Ta2Co2Rh (P4/mbm) | DFT-r2SCAN | plasma frequency 3.41 eV | rms Fermi velocity 2.95 ×10⁵ m/s | resistivity times mean free path 13.8 ×10⁻¹⁶ Ω m² | lowest plasma frequency 2.92 eV | highest plasma frequency 4.21 eV | resistivity times mean free path along best axis 9.97 ×10⁻¹⁶ Ω m²
tetragonal Au₂Zn₂Sb (I4/mmm) | DFT-r2SCAN | plasma frequency 6.79 eV | rms Fermi velocity 9.72 ×10⁵ m/s | resistivity times mean free path 10.9 ×10⁻¹⁶ Ω m² | lowest plasma frequency 4.73 eV | highest plasma frequency 7.61 eV | resistivity times mean free path along best axis 8.95 ×10⁻¹⁶ Ω m²
hexagonal Hf₆Sn₂P (P6̄2m) | DFT-r2SCAN | plasma frequency 2.52 eV | rms Fermi velocity 3.85 ×10⁵ m/s | resistivity times mean free path 31.7 ×10⁻¹⁶ Ω m² | lowest plasma frequency 1.64 eV | highest plasma frequency 3.69 eV | resistivity times mean free path along best axis 15.7 ×10⁻¹⁶ Ω m²
orthorhombic Au₄BiSb (Amm2) | DFT-r2SCAN | plasma frequency 5.11 eV | rms Fermi velocity 7.95 ×10⁵ m/s | resistivity times mean free path 16.1 ×10⁻¹⁶ Ω m² | lowest plasma frequency 4.57 eV | highest plasma frequency 5.48 eV | resistivity times mean free path along best axis 14.6 ×10⁻¹⁶ Ω m²
tetragonal Hf₂Cu₂Zn (P4/mbm) | DFT-r2SCAN | plasma frequency 3.55 eV | rms Fermi velocity 3.63 ×10⁵ m/s | resistivity times mean free path 15.2 ×10⁻¹⁶ Ω m² | lowest plasma frequency 2.35 eV | highest plasma frequency 5.18 eV | resistivity times mean free path along best axis 7.55 ×10⁻¹⁶ Ω m²
tetragonal TiRh₅As (P4/mmm) | DFT-r2SCAN | plasma frequency 4.71 eV | rms Fermi velocity 4.74 ×10⁵ m/s | resistivity times mean free path 11.3 ×10⁻¹⁶ Ω m² | lowest plasma frequency 4.43 eV | highest plasma frequency 5.23 eV | resistivity times mean free path along best axis 8.97 ×10⁻¹⁶ Ω m²
full-Heusler Co₂FeAl | DFT-r2SCAN | plasma frequency 5.71 eV | rms Fermi velocity 7.96 ×10⁵ m/s | resistivity times mean free path 12.9 ×10⁻¹⁶ Ω m² | spin polarisation of current 99 %
orthorhombic Y₆Zn₅Al (Cmmm) | DFT-r2SCAN | plasma frequency 3.27 eV | rms Fermi velocity 3.29 ×10⁵ m/s | resistivity times mean free path 17.3 ×10⁻¹⁶ Ω m² | lowest plasma frequency 3.23 eV | highest plasma frequency 3.30 eV | resistivity times mean free path along best axis 17.0 ×10⁻¹⁶ Ω m²
orthorhombic LaNiZn₂Ga (Imm2) | DFT-r2SCAN | plasma frequency 4.64 eV | rms Fermi velocity 4.39 ×10⁵ m/s | resistivity times mean free path 10.9 ×10⁻¹⁶ Ω m² | lowest plasma frequency 3.52 eV | highest plasma frequency 5.19 eV | resistivity times mean free path along best axis 8.93 ×10⁻¹⁶ Ω m²
tetragonal ScAsTe (P4/nmm) | DFT-r2SCAN | plasma frequency 4.91 eV | rms Fermi velocity 7.74 ×10⁵ m/s | resistivity times mean free path 18.3 ×10⁻¹⁶ Ω m² | lowest plasma frequency 2.39 eV | highest plasma frequency 5.77 eV | resistivity times mean free path along best axis 14.1 ×10⁻¹⁶ Ω m²
orthorhombic Ti₆Rh₅Au (Immm) | DFT-r2SCAN | plasma frequency 3.91 eV | rms Fermi velocity 3.08 ×10⁵ m/s | resistivity times mean free path 11.9 ×10⁻¹⁶ Ω m² | lowest plasma frequency 3.68 eV | highest plasma frequency 4.21 eV | resistivity times mean free path along best axis 10.8 ×10⁻¹⁶ Ω m²
Mg5Al (P-62m) | DFT-r2SCAN | plasma frequency 7.31 eV | rms Fermi velocity 9.74 ×10⁵ m/s | resistivity times mean free path 9.71 ×10⁻¹⁶ Ω m² | lowest plasma frequency 7.31 eV | highest plasma frequency 7.32 eV | resistivity times mean free path along best axis 9.19 ×10⁻¹⁶ Ω m²
Y2RuIn (P4/mmm) | DFT-r2SCAN | plasma frequency 4.37 eV | rms Fermi velocity 6.53 ×10⁵ m/s | resistivity times mean free path 17.4 ×10⁻¹⁶ Ω m² | lowest plasma frequency 3.93 eV | highest plasma frequency 5.13 eV | resistivity times mean free path along best axis 12.8 ×10⁻¹⁶ Ω m²
orthorhombic Ti₃MoAu (Cmcm) | DFT-r2SCAN | plasma frequency 2.42 eV | rms Fermi velocity 2.33 ×10⁵ m/s | resistivity times mean free path 21.1 ×10⁻¹⁶ Ω m² | lowest plasma frequency 1.29 eV | highest plasma frequency 3.04 eV | resistivity times mean free path along best axis 14.7 ×10⁻¹⁶ Ω m²
rhombohedral Sc₃NbNi₈ (R3m) | DFT-r2SCAN | plasma frequency 2.28 eV | rms Fermi velocity 1.76 ×10⁵ m/s | resistivity times mean free path 19.8 ×10⁻¹⁶ Ω m² | lowest plasma frequency 1.95 eV | highest plasma frequency 2.43 eV | resistivity times mean free path along best axis 17.8 ×10⁻¹⁶ Ω m²
hexagonal YZrNi₄Ga₂ (P6̄m2) | DFT-r2SCAN | plasma frequency 4.28 eV | rms Fermi velocity 4.01 ×10⁵ m/s | resistivity times mean free path 11.7 ×10⁻¹⁶ Ω m² | lowest plasma frequency 2.92 eV | highest plasma frequency 4.82 eV | resistivity times mean free path along best axis 9.78 ×10⁻¹⁶ Ω m²